tetragonal RuCo<sub>2</sub>MnNi<sub>4</sub> [P-4m2] / GGA-PBEsol / E<sub>form</sub> 0.06 eV atom⁻¹
rhombohedral Ce<sub>2</sub>CdHgO<sub>6</sub> [R32], +2.4% biaxial strain in the (11-20) plane / GGA-PBEsol / calculated band-gap energy 1.93 eV
MoSe2, sheet, on the lattice of NbSe2 / GGA-PBEsol / mean nearest-neighbour (NN) spacing 2.548 Å / thickness between the outermost atoms 3.222 Å / average nearest-neighbor distance at the 6-coordinate Mo site 2.548 Å
Hf6CN3 [Pm] / r²SCAN / volume 14.0 Å³ per atom
orthorhombic PdSn [Pnma] / r²SCAN / D<sub>calc</sub> 9.579 g/cm^3 / mean nearest-neighbour (NN) spacing 2.665 Å / a-axis lattice constant 6.102 Å / unit cell dimension b 3.940 Å / c lattice constant 6.493 Å / average nearest-neighbor distance at the 8-coordinate Sn site 2.876 Å [experiment: a = 6.13 Å (oP8, on the paper's own axes)]
monoclinic Cd<sub>2</sub>Sn<sub>4</sub>S<sub>3</sub>Se<sub>3</sub> [P2/m], on the lattice of Pb2Sn4S3Se3 / GGA-PBEsol / mean nearest-neighbour (NN) spacing 2.854 Å / average nearest-neighbor distance at the 6-coordinate Cd site 2.880 Å
SnGe [P63mc] / GGA-PBEsol / volume 28.5 Å³ per atom
orthorhombic Mg<sub>2</sub>CuO<sub>3</sub> [Immm] / GGA-PBE / E<sub>form</sub> -1.88 eV atom⁻¹